First-principles data

1. single Co adatom on the Al_0.75Ag_0.25 top layer of Al(111): transition-state theory on PBEsol with r²SCAN+rVV10's prefactor (remark: not checked against measurements; the adatom is metastable, as it's lower once it enters or rearranges the surface; functionals disagree on its spin; the added element's arrangement is assumed; the prefactor is assumed, and may be tenfold off) single-path rate of place exchange between adatom and surface atom at 25 °C 1.3e+06 s⁻¹, single-path rate of place exchange between adatom and surface atom at 100 °C 2.5e+07 s⁻¹, single-path rate of place exchange between adatom and surface atom at 250 °C 7.4e+08 s⁻¹, single-path rate of place exchange between adatom and surface atom at 400 °C 4.9e+09 s⁻¹
2. single Ru adatom on the Cu_0.75Pb_0.25 top layer of Cu(111): transition-state theory on PBEsol with r²SCAN+rVV10's prefactor (remark: not checked against measurements; the adatom is metastable, as it's lower once it enters or rearranges the surface; functionals disagree on its spin; the added element's arrangement is assumed; the prefactor is assumed, and may be tenfold off) single-path rate of place exchange between adatom and surface atom at 25 °C 1.6e-08 s⁻¹, single-path rate of place exchange between adatom and surface atom at 100 °C 0.00019 s⁻¹, single-path rate of place exchange between adatom and surface atom at 250 °C 8.0 s⁻¹, single-path rate of place exchange between adatom and surface atom at 400 °C 3000 s⁻¹